First-principles data

According to ωB97X-D3(BJ), the transition state of the gas-phase ligand exchange Ru(CH3)Cp(CO)2 + GeH4 → RuHCp(CO)2 + GeH3CH3 (2-step reaction in the singlet state, step 1) has a Ru–C distance (bond broken in the reaction) of 2.16 Å, a Mayer bond order of the Ru–C bond broken in the reaction of 0.85, a Ge–H distance (bond broken in the reaction) of 1.97 Å, a Mayer bond order of the Ge–H bond broken in the reaction of 0.18, a Ru–H distance (bond formed in the reaction) of 1.57 Å and a Mayer bond order (MBO) of the Ru–H bond created during the reaction of 0.71.
According to RPBE, a lone O adatom on the bare (010) face of NiSi (space group No. 62 in the Pnma setting, b shortest) (remark: the same calculation in r2SCAN+rVV10 missed its lab check on barriers; probably depends on the cell's size; the thin slab distorts; the surface is metastable, as it has a lower form) has a ΔE_hop, easy direction of 0.878 eV and an adatom migration barrier for hopping in the second most favorable direction of 2.510 eV.
At the DFT (r2SCAN) level, ordered Sn-for-W substitution (1 per 16 W sites) in tungsten (space group Im-3m) (charge-neutral W₁₅Sn cell with Pm-3m symmetry, uniaxial tensile loading along [100], all other stress components relaxed to zero) shows a lateral strain normal to both the tensile axis and [010] at 1% elongation of -0.3 %, a lateral strain normal to both the tensile axis and [010] at 2.5% elongation of -0.7 %, a lateral strain normal to both the tensile axis and [010] at 5% elongation of -1.5 %, a lateral strain normal to both the tensile axis and [010] at 7.5% elongation of -2.2 %, a lateral strain normal to both the tensile axis and [010] at 10% elongation of -3.0 % and a lateral strain normal to both the tensile axis and [010] at 12.5% elongation of -3.9 %.
According to DFT (r2SCAN), Sb:MgZnO₂ (Pmc2₁) at [Sb] = 6.6×10²⁰ cm⁻³, i.e. 3.12% of the Zn sites (ordered alloy, neutral dopants (periodic supercell), pristine r2SCAN lattice, site symmetry Cs, spin-orbit coupling excluded) (remark: the same calculation in HSE06 missed its lab check; another form is close in energy, and other methods may prefer it) has an optical bandgap increase with EF raised rigidly in the undoped host bands to give the same electron count of 0.760 eV, an optical mass for the same number of electrons added to the frozen bands of the undoped host of 0.439 m0 and a bare plasma energy for the same number of electrons in the rigid bands of the undoped host of 1.44 eV.
According to RPBE//r2SCAN+rVV10, the etch reaction CuO(s) + 2 H(Me2amd)(g) → Cu(Me2amd)2(g) + H2O(g) (Me2amd = N,N'-dimethylacetamidinate) of bulk CuO (space group P21/c) (remark: only r2SCAN+rVV10 has a lab check's verdict; r2SCAN+rVV10 distorts this crystal's cell) has an overall reaction energy per removed atom of 0.57 eV.
According to HSE06 (partly with r2SCAN force constants) + T-matrix and Boltzmann transport, B incorporated on the P sublattice in zinc-blende aluminum phosphide (neutral charge state, spin moment 2 μB, defect density 1×10²⁰ cm⁻³) (remark: the same calculation in r2SCAN missed its lab check; leaves out scattering by the defect's spin or reorientation; rough, as its electronic state depends on the k-points; rough, as an atom is too loosely held to be harmonic) has a κL at 200 K of 49.8 W/m·K, a κL at 400 K of 31.4 W/m·K and a κL at 600 K of 23.1 W/m·K.
At the harmonic transition-state theory on rev-vdW-DF2 level, H loss from adsorbed CH₃CH(CH₃)OH to give CH₃C(CH₃)OH* and H* on Mo(110) after preadsorption of 2.3 C5H5 per nm² (1.75 nm² of surface per periodic cell) (remark: this method missed its lab check on clean surfaces' barriers; any barrier to entering the layer is left out; may be too fast, as any rise to the separated fragments isn't counted) shows a log10(sr) at 300 °C, with sr the reactive sticking coefficient without blocking by the layer of -5.0.
According to r2SCAN+rVV10 on r2SCAN geometries, W interstitial in a-LaAlO₃ (mean of per-cell minimum-energy sites) (remark: not checked against measurements; a learned potential made the glass) has an E(6+/5+) - E_VBM of 1.79 eV, an E(5+/4+) - E_VBM of 1.86 eV, an E(4+/3+) - E_VBM of 2.40 eV, an E(3+/2+) - E_VBM of 2.86 eV, an E(2+/+) - E_VBM of 3.17 eV and an E(+/0) - E_VBM of 3.26 eV.